Simulation summary

| Formula | Symmetry | Functional | Computed VBM–CBM gap [eV] | expt. |
|---|---|---|---|---|
| CoGeO3 | C2/c | r2SCAN+rVV10 | 1.08 | - |
| NaBePO4 | I-4 | GW (G₀W₀@r2SCAN) | 9.78 | - |
| P$_2$H$_4$ | P2$_1$/c, no. 14 | r2SCAN+D4 | 3.50 | - |
| 1T-TiLiS$_2$ | - | HSE06 | 0.88 | - |
| BaSeF | C2/m, no. 12 | HSE06 | 2.72 | - |
| CoLiCsF$_4$ | F-43m, no. 216 | r2SCAN | 2.49 | - |
| AgTlSe | Pnma, no. 62 | HSE06 | 1.07 | - |
| CsLaTa2O7 | P4/mmm | r2SCANh | 3.66 | - |
| CsK2As7 | R3 | DD-r2SCANH with spin-orbit coupling | 2.84 | - |
| NbTlO$_4$ | C2/c, no. 15 | r2SCAN | 2.26 | - |
| InCuSe$_2$ | P3m1, no. 156 | r2SCAN | 0.00 | InCuSe2 (phase not stated): band gap 1.04 eV (direct, p-type) |
| SnPb$_2$C$_{12}$F$_6$ | P1, no. 1 | HSE06 | 0.00 | - |